According to r²SCAN, the Ru2Si(001) surface [No. 62] (terminated by Ru over Si) has an out-of-plane displacement of outer ruthenium atoms (positive away from the slab centre) of -0.26 angstrom. According to r²SCAN, the LiGdCl4(101) surface [No. 88] (terminated by Cl over Li) has an out-of-plane displacement of outer chlorine atoms (positive away from the slab centre) of 0.00 angstrom. According to r²SCAN, the YMg5Rh(100) surface [No. 63] (terminated by YMg5Rh over YMg5Rh) has an out-of-plane displacement of outer rhodium atoms (positive away from the slab centre) of -0.33 angstrom and an out-of-plane displacement of outer yttrium atoms (positive away from the slab centre) of -0.14 angstrom. According to r2SCAN+rVV10, the (111) surface of cubic K2PtBr6 [Fm-3m] (ending in KBr3 over Pt) has an out-of-plane displacement of outer bromine atoms (positive away from the slab centre) of 0.01 angstrom and an out-of-plane displacement of outer potassium atoms (positive away from the slab centre) of -0.32 angstrom. According to r²SCAN, the (101) surface of Eu2In [Pnma] (ending in Eu over In and 2 Eu) has an out-of-plane displacement of outer europium atoms (positive away from the slab centre) of -0.17 angstrom. According to r2SCAN+rVV10, the Zn(BF4)2(110) surface [No. 15] (terminated by F over B) has an out-of-plane displacement of outer fluorine atoms (positive away from the slab centre) of 0.06 angstrom. According to r²SCAN, the ordered Hf0.5Ti0.5N(0001) surface [No. 166] (terminated by half a plane of Ti over N) has an out-of-plane displacement of outer titanium atoms (positive away from the slab centre) of -0.28 angstrom. At the r²SCAN level, the (010) surface of Mo2IrB2 [Pnnm] (ending in B over Ir) shows an out-of-plane displacement of outer boron atoms (positive away from the slab centre) of -0.21 angstrom. According to r²SCAN, the Sc3IrZn2(010) surface [No. 65] (terminated by Zn over Sc) has an out-of-plane displacement of outer zinc atoms (positive away from the slab centre) of -0.11 angstrom. At the r2SCAN+rVV10 level, the Ag2GeTe2S(110) surface [No. 36] (terminated by GeTeS over Ag) shows an out-of-plane displacement of outer tellurium atoms (positive away from the slab centre) of 0.15 angstrom, an out-of-plane displacement of outer germanium atoms (positive away from the slab centre) of -0.56 angstrom and an out-of-plane displacement of outer sulfur atoms (positive away from the slab centre) of 0.07 angstrom. At the r²SCAN level, the (001) surface of TaW [Imma] (ending in Ta over W) shows an out-of-plane displacement of outer tantalum atoms (positive away from the slab centre) of -0.04 angstrom. At the r²SCAN level, the BaCoS2(001) surface [No. 2] (terminated by BaCoS2 over BaCoS2, pattern: 1 of 2 that end so) shows an out-of-plane displacement of outer barium atoms (positive away from the slab centre) of -0.08 angstrom and an out-of-plane displacement of outer cobalt atoms (positive away from the slab centre) of -0.24 angstrom. At the r2SCAN+rVV10 level, the (101) surface of In4Sb3Se [I-42m] (ending in half a plane of Se over In) shows an out-of-plane displacement of outer selenium atoms (positive away from the slab centre) of -0.38 angstrom. According to r²SCAN, the MnFe3Al2(010) surface [No. 65] (terminated by FeAl over MnFe) has an out-of-plane displacement of outer aluminum atoms (positive away from the slab centre) of 0.10 angstrom and an out-of-plane displacement of outer iron atoms (positive away from the slab centre) of -0.16 angstrom. According to r²SCAN, the (010) surface of Sr2YRuO6 [P21/c] (ending in O over O and Sr) has an out-of-plane displacement of outer oxygen atoms (positive away from the slab centre) of -0.35 angstrom. According to r²SCAN, the Mg4P6N12Se(110) surface [No. 217] (terminated by half a plane of P over 2 N) has an out-of-plane displacement of outer phosphorus atoms (positive away from the slab centre) of 0.04 angstrom. At the r²SCAN level, the Ba3CaIr2O9(0001) surface [No. 164] (terminated by half a plane of Ca over Ba) shows an out-of-plane displacement of outer calcium atoms (positive away from the slab centre) of -0.19 angstrom. According to r²SCAN, the Heusler Ni2ZrAl(100) surface (terminated by half a plane of Ni over ZrAl) has an out-of-plane displacement of outer nickel atoms (positive away from the slab centre) of -0.29 angstrom. At the r²SCAN level, the (210) surface of Mg2(BO3)F [Pnma] (ending in O2F over O) shows an out-of-plane displacement of outer oxygen atoms (positive away from the slab centre) of -0.07 angstrom and an out-of-plane displacement of outer fluorine atoms (positive away from the slab centre) of 0.01 angstrom. At the r²SCAN level, the Cs2TcF6(01-11) surface [No. 164] (terminated by 2 F over F) shows an out-of-plane displacement of outer fluorine atoms (positive away from the slab centre) of -0.08 angstrom. At the r²SCAN level, the Sc3IrO(130) surface [No. 63] (terminated by Ir over Sc) shows an out-of-plane displacement of outer iridium atoms (positive away from the slab centre) of -0.29 angstrom. At the r²SCAN level, the (100) surface of Ba4YCo3O12 [C2/m] (ending in O over Ba) shows an out-of-plane displacement of outer oxygen atoms (positive away from the slab centre) of -0.11 angstrom. According to r²SCAN, the SrAgTeF(102) surface [No. 129] (terminated by AgF over Te) has an out-of-plane displacement of outer silver atoms (positive away from the slab centre) of -0.56 angstrom and an out-of-plane displacement of outer fluorine atoms (positive away from the slab centre) of -0.17 angstrom. At the r²SCAN level, the HfAu4In(001) surface [No. 12] (terminated by half a plane of In over Au) shows an out-of-plane displacement of outer indium atoms (positive away from the slab centre) of -0.04 angstrom. According to r²SCAN, the (120) surface of Ba4Ti3O10 [Fmm2] (ending in half a plane of O over BaO, Ti, half a plane of O, BaO, 2 O, Ti, half a plane of O and BaO) has an out-of-plane displacement of outer oxygen atoms (positive away from the slab centre) of -0.27 angstrom. At the r2SCAN+U level, the (11-1) surface of Ca3Co2O6 [C2/c] (ending in 2 Ca over 2 O) shows an out-of-plane displacement of outer calcium atoms (positive away from the slab centre) of -0.23 angstrom. At the r2SCAN+rVV10 level, the HfTeSe(100) surface [No. 12] (terminated by Te over Se) shows an out-of-plane displacement of outer tellurium atoms (positive away from the slab centre) of 0.01 angstrom. According to r²SCAN, the Eu8In3(1-10) surface [No. 2] (terminated by Eu over Eu3In2) has an out-of-plane displacement of outer europium atoms (positive away from the slab centre) of -0.35 angstrom. At the r2SCAN+rVV10 level, the (21-30) surface of Ba3N [P63/mcm] (ending in half a plane of N over Ba) shows an out-of-plane displacement of outer nitrogen atoms (positive away from the slab centre) of -2.61 angstrom. According to r²SCAN, the (110) surface of Fe5Ga3 [Cmmm] (ending in half a plane of FeGa over FeGa and 2 Fe) has an out-of-plane displacement of outer gallium atoms (positive away from the slab centre) of -0.02 angstrom and an out-of-plane displacement of outer iron atoms (positive away from the slab centre) of -0.26 angstrom. At the r2SCAN+rVV10 level, the Sr3AlSb3(001) surface [No. 64] (terminated by Sr over 2 Sr) shows an out-of-plane displacement of outer strontium atoms (positive away from the slab centre) of -0.01 angstrom. According to r2SCAN+rVV10, the Sb4Te3(10-17) surface [No. 166] (terminated by SbTe over Sb2Te) has an out-of-plane displacement of outer antimony atoms (positive away from the slab centre) of -0.48 angstrom and an out-of-plane displacement of outer tellurium atoms (positive away from the slab centre) of 0.09 angstrom.